Relaxed structures from a DFT study of the gas-phase ligand exchange RhHCl2 + BH3 → RhH2Cl + BH2Cl

They can include metastable forms and fragments. Learned potentials proposed many of the starting structures.

An intermediate (1 B, 2 Cl, 4 H and 1 Rh atoms, triplet), relaxed in ωB97X-D3(BJ):
8
pbc="F F F"
Rh 0.112 -0.574 0.764
Cl 0.18 -1.194 2.891
Cl -1.994 -0.077 -0.599
H 1.548 -1.022 0.498
B -0.308 0.692 -0.887
H 0.026 1.323 0.157
H -0.106 1.228 -1.929
H 0.542 -0.375 -0.895

The reactants' complex (1 B, 2 Cl, 4 H and 1 Rh atoms, triplet), relaxed in ωB97X-D3(BJ):
8
pbc="F F F"
Rh 0.752 0.3 -0.228
Cl 2.734 -0.476 0.362
Cl 1.216 2.345 -0.922
H -0.894 0.306 -0.862
B -1.049 -0.453 0.244
H -0.046 -1.271 -0.14
H -0.605 0.229 1.212
H -2.107 -0.98 0.335
